According to optB88-vdW//rev-vdW-DF2, the bond scission of adsorbed CNH that gives CN* and H* on ruthenium (10-15) (remark: the same calculation in rev-vdW-DF2 missed its lab check) has a reaction barrier measured from the adsorbed reactant of 1.14 eV.